Calculated properties

A Si atom (in SiH3; bonded to 3 H, and to Cl of the surface) of reacted Si2H6 (split into ClH3Si (with Cl from the slab, with no bond to the surface) and SiH3 (on Si)) on Si(100)-(2×1), with one Cl on each dimer atom (coverage 0.85 per nm²) was studied in r2SCAN ΔSCF on r2SCAN+rVV10 geometries (remark: its lab check passed, but had no case like this; other products may be lower), where its Si 2p3/2 XPS binding energy referred to the vacuum level of the surface before adsorption and calibrated to a single measured peak equals 106.79 eV, its Si 2p3/2 core-level shift with respect to the substrate line equals 1.86 eV, its initial-state part of BE(Si 2p3/2) − BE(substrate Si 2p3/2) equals -0.25 eV and its final-state contribution to the Si 2p3/2 core-level shift relative to the substrate peak equals 2.11 eV.
A Si atom (in a molecule with no bond to the surface; bonded to O and 3 C) of intact adsorbed SiMe3(OMe) on amorphous SiO2 with 4.1 OH per nm² (coverage 0.69 per nm²) was studied in PBEsol ΔSCF on r2SCAN+rVV10 geometries (remark: its lab check passed, but had no case like this; one small patch, and a learned potential made the glass; the surface is metastable, as it has a lower form), where its Si 2p3/2 XPS binding energy referred to the vacuum level of the surface before adsorption and calibrated to a single measured peak equals 106.05 eV and its Si 2p3/2 core-level shift with respect to the substrate line equals -2.53 eV.